Calculations on extra N atom at an interstitial site near the amorphous SiO2/amorphous InGaZnO4 interface (1.8 Å into the amorphous InGaZnO4 from interface 2, bonded to 1 Ga + 2 O at charge +3, bonded to 1 In + 1 O + 1 Si + 1 Zn at charge -1) with HSE06 (remark: one site in one model) yield a net spin polarization N↑ − N↓ in charge state 0 of 1 μ_B, a nearest-neighbour distance of the N atom (N–O), q = 0 of 1.344 Å, an intrinsic atomic orbital (IAO) partial charge of N in charge state 0 of -0.46 e and a largest local magnetic moment by Hirshfeld analysis, on N, charge state 0 of 0.64 μ_B.

With r2SCAN ΔSCF on HSE06 geometries, we obtain for a Ga atom (bonded to 4 O at 1.85 to 1.92 Å and 1 H at 1.95 Å; bonded to the added H; 1.0 Å into the amorphous InGa3Zn2O8 from the interface) at an O vacancy with added 2 H (charge +2; 0.1 Å into the amorphous Al2O3 from the interface) in a stack of amorphous InGa3Zn2O8 with an amorphous Al2O3 overlayer (remark: atoms' shifts narrowly missed their lab check; one small model of the interface; includes a wider rearrangement of the stack) a Ga 2p XPS peak shift toward higher binding energy from the average position inside the amorphous InGa3Zn2O8 before the defect is introduced of 0.59 eV.

Calculations on barium fluoride (BaF2) in Fm-3m, no. 225 (CaF2 prototype, tensile axis ∥ [100], all other σ_ij = 0) with r2SCAN (remark: past the first instability in r2SCAN) yield a strain perpendicular to both the pulling direction and [010] at 32.5% axial extension of -6.0 %, a strain perpendicular to both the pulling direction and [010] at 35% axial extension of -5.9 %, a strain perpendicular to both the pulling direction and [010] at 37.5% axial extension of -5.6 %, a strain perpendicular to both the pulling direction and [010] at 40% axial extension of -5.2 %, a strain perpendicular to both the pulling direction and [010] at 42.5% axial extension of -4.8 % and a strain perpendicular to both the pulling direction and [010] at 45% axial extension of -4.3 %.

Calculations on an O atom (in a molecule with no bond to the surface; bonded to C and Si; accepting an H bond from O; one of 3 alike) of intact adsorbed SiMe(OMe)3 on α-cristobalite SiO2(101) surface with 4.9 single silanol groups per nm² (coverage = 0.61/nm2) with PBEsol ΔSCF on r2SCAN+rVV10 geometries (remark: its lab check passed, but had no case like this) yield an O 1s BE (vs. E_vac of the adsorbate-free surface, one-point calibration to experiment) of 538.72 eV and an O 1s CLS relative to the substrate component of 0.78 eV.